First-principles data

compound & system & method & remark & energy of the broken-symmetry doublet relative to the quartet [kJ/mol] \\
\hline
gaseous RhF2 & - & r2SCAN-D4//PBE0-D3(BJ) & - & 21.8 \\
gaseous RuCl & - & PBE0-D3(BJ) & spin-orbit coupling is treated only roughly & 63.8 \\
gaseous WCl3 & - & PBE0-D3(BJ) & - & 56.1 \\
gaseous NbCl2 & - & PBE0-D3(BJ) & - & 57.0 \\
gaseous IrBr2 & - & r2SCAN-D4//PBE0-D3(BJ) & spin-orbit coupling is treated only roughly & 42.1 \\
gaseous WOI & - & ωB97M(2)//PBE0-D3(BJ) & - & 54.2 \\
gaseous CoCl2(PH3) & - & ωB97M-V//PBE0-D3(BJ) & - & 59.0 \\
gaseous RuHF4 & - & ωB97M-V//PBE0-D3(BJ) & - & 50.2 \\
gaseous RuI & - & ωB97M(2)//PBE0-D3(BJ) & spin-orbit coupling is treated only roughly & 68.3 \\
gaseous TiF & - & ωB97M-V//PBE0-D3(BJ) & - & 25.1 \\
gaseous Mo(acac)3 & acac: acetylacetonate & PBE0-D3(BJ) & - & 58.0 \\
gaseous WI3 & - & r2SCAN-D4//PBE0-D3(BJ) & - & 47.0 \\